Simulation summary

SOGGA run on hafnium ruthenium germanide (HfRuGe) (space group Pnma), (100) plane strained biaxially by +1%, remaining dimensions unchanged finished: N(E) within ~0.4 eV of E_F = 0.434 states/eV per atom
SevenNet-0 (machine-learned potential) run on rubidium iron selenide (RbFeSe2) (space group C2/c) finished: volume per atom = 31 A^3/atom
SOGGA run on ordered PbS0.25Te0.75 (space group R-3m), 12% unlike-species pairs, R3m ordering finished: theoretical E_g = 0.4 eV
HSE06+D3(BJ) run on C2H6S6 (space group P21/c) finished: effective mass of electrons = 2.47 m0
DFT-HSE06 run on Ba2ZnO2Cl2 (space group C2/m) finished: enthalpy of formation = -2.4 eV atom⁻¹
DFT-PBEsol run on magnesium cadmium zinc sulfide (MgCd2ZnS4) (space group P-42m) finished: low-frequency dielectric constant = 9
r2SCAN+D3(BJ) run on C8H6N2S6 (space group P21/c), at 1 GPa finished: effective mass of electrons = 0.58 m0
DFT-PBEsol run on BiVSe4 (space group Pnna) finished: N(E) within ~0.4 eV of E_F = 0.556 states/eV per atom, spin polarization ratio near the Fermi energy = 13.02 %, largest local magnetic moment (spin contribution) = 0.273 μ_B
DFT-r2SCAN run on Ge4Si3 (space group R3m) finished: enthalpy of formation = 0.0 eV atom⁻¹
r2SCAN+D3(BJ) run on Sc2S2Se (space group R-3m) finished: enthalpy of formation = -2.1 eV atom⁻¹
DFT-r2SCAN run on barium lanthanum niobium oxide (Ba2LaNbO6) (space group C2/m), uniaxial strain ε = -1.5% along [010] finished: E(ε) − E(0) = 1.804 meV per atom, σ (uniaxial, tension positive) = -2.222 GPa
HSE06@PBE run on ordered GaSe0.625S0.375 (space group P3m1), (0001) plane strained biaxially by +2%, remaining dimensions unchanged finished: theoretical E_g = 1.6 eV
DFT-PBEsol run on intermetallic Ca2Cd3Cu2 (space group C2/m), (001) plane strained biaxially by +1.6%, remaining dimensions unchanged finished: theoretical E_g = 0.0 eV
DFT-HSE06 run on CaPdSe2O6 (space group C2/c) finished: theoretical smallest direct gap = 3.579 eV, directionally averaged hole effective mass (harmonic mean) = 1.615 m0
DFT-HSE06 run on intermetallic Ti2CoZn (space group P4/mmm) finished: lowest optical phonon frequency at Γ (imaginary shown as negative) = 85.71 1/cm
TASK run on sodium strontium rhodium fluoride (NaSrRhF6) (space group P312) (remark: doubtful) finished: effective mass of electrons = 6.18 m0